cubic Bi1 Mg3 N1 [Pm3̄m, no. 221], C replacing N (CN), defect formation energy minimized over growth conditions / r²SCAN with HSE06 band edges / formation energy (charge 0, Fermi level at VBM) 1.35 eV / formation energy (charge -1, Fermi level at VBM) 1.41 eV
monoclinic Cu2 Hf1 Se1 Te2 [C2/m, no. 12], Al replacing Hf (AlHf), defect formation energy minimized over growth conditions / r²SCAN with HSE06 band edges / formation energy (charge 0, Fermi level at VBM) 1.05 eV / formation energy (charge -1, Fermi level at VBM) 1.07 eV